Crystal & Symmetry & Functional & Bandgap (r2SCAN, SOC included) [eV] & measured \\
\hline
Ga$_2$I$_6$Sn & R3, no. 146 & r²SCAN+SOC & 2.01 & - \\
Al$_5$S$_{12}$Y$_3$ & Ia$\bar{3}$d, no. 230 & r²SCAN+SOC & 2.48 & - \\
C$_{22}$H$_{32}$N$_6$O$_6$ & P$\bar{1}$, no. 2 & r²SCAN+SOC & 3.22 & - \\
C$_{13}$H$_{14}$O$_7$ & C2/c, no. 15 & r²SCAN+SOC & 2.73 & - \\
C$_6$H$_{16}$Ag$_2$Br$_4$N$_2$ & P2$_1$/c, no. 14 & r²SCAN+SOC & 3.18 & - \\
SrSiO3 & P-1 & r²SCAN+SOC & 5.15 & - \\
C$_{10}$H$_6$N$_2$O$_4$S$_2$ & P2$_1$/c, no. 14 & r²SCAN+SOC & 1.06 & - \\
C$_9$H$_7$N$_3$ & P$\bar{1}$, no. 2 & r²SCAN+SOC & 2.05 & - \\
C$_2$H$_4$N$_6$O$_4$ & P$\bar{1}$, no. 2 & r²SCAN+SOC & 2.85 & - \\
Ga2Te2S & Cc & r²SCAN+SOC & 1.21 & - \\
SnS & P4/nmm & r²SCAN+SOC & 0.78 & SnS (orthorhombic, Pnma): band gap = 1.1 eV (approximate) \\
O$_5$Rb$_5$Sb & C2, no. 5 & r²SCAN+SOC & 1.80 & - \\
Sr2ScGaO5 & Cmc21 & r²SCAN+SOC & 3.88 & - \\
Ag$_3$S$_2$Tl & Pbcn, no. 60 & r²SCAN+SOC & 0.89 & - \\
La$_2$PbS$_4$ & I$\bar{4}$2d, no. 122 & r²SCAN+SOC & 2.18 & - \\
Dion–Jacobson Ca$_2$O$_{10}$RbTa$_3$ & - & r²SCAN+SOC & 2.71 & - \\